{"compound": "gas-phase reaction Os(CO)5 → Os(CO)4 + CO", "method": "ωB97M-V//PBE0-D3(BJ)", "remark": "this method missed its lab check; may be wrong, to judge by measurements", "Gibbs energy of reaction at 700 K and 1 bar [kJ/mol]": 58}